MoO<sub>2</sub>I<sub>2</sub>(a) → MoO<sub>2</sub>I(a) + I(a) on the Mo(110) surface with a preadsorbed aluminum density of 14.3 atoms/nm², supercell area of 1.12 nm² by harmonic transition-state theory on rev-vdW-DF2 (remark: this method missed its lab check on clean surfaces' barriers; may be too fast, as any rise to the separated fragments isn't counted) -> log10 of the reaction probability per gas-surface collision at 300 °C 0.0
the reaction Al(CH3)2Cl* → Al(CH3)2* + Cl* on Al-terminated θ-CuAl2(001) precovered with 6.8 I per nm², 1.46 nm² cell by harmonic transition-state theory on r2SCAN+rVV10//rev-vdW-DF2 (remark: the same calculation in rev-vdW-DF2 missed its lab check on clean surfaces' barriers; the saddle has no imaginary mode on a rigid slab; the surface itself rearranges; any barrier to entering the layer is left out; may be too fast, as any rise to the separated fragments isn't counted) -> log10 of the unblocked reaction probability per gas-surface encounter at 300 °C (no blocking by the layer) -7.4